Calculated properties

crystal	case	theory	remark	nuclear quadrupole coupling constant C_Q of ¹⁷O [MHz]
a-InGaZnO₄ model prepared by cooling at 3 K/ps	O atom (bonded to 1 In and 3 Ga at 1.91 to 2.30 Å), defect-free, melt-quenched sample 7	LAK on r²SCAN geometries	such values missed their lab check; a learned potential made the glass	2.61